First-principles data

We ran HSE06 on Ge substituting for Si in NiSiP2 (space group P3m1) (1 in 9) (remark: doubtful: this method may have relaxed the cell to another structure than the given one) and found that its energy of substitution is 0.3 eV.
When KTl2Br3 (space group #71) is calculated with r²SCAN, the theoretical band-gap energy is 3.2 eV.